First-principles data

Task: estimate the DFT (PBE) result for a Vac_Al^× center in ScAg2Al (Fm-3m, #225) (32-atom cell, from the pure elements) (remark: doubtful: it includes the strain energy of another functional's geometry).
Answer: energy of formation 2.03 eV